Simulation summary

When ZnMgS$_2$ [P$\bar{4}$m2] is calculated with r2SCAN meta-GGA, the B$_0$ is 68 GPa.
When L12 Al$_3$Hf [Pm$\bar{3}$m] is calculated with r2SCAN meta-GGA, the B$_0$ is 113 GPa.
We ran r2SCAN meta-GGA on Ga$_3$Ni$_4$Mg [Im$\bar{3}$m] and found that its B$_0$ is 157 GPa.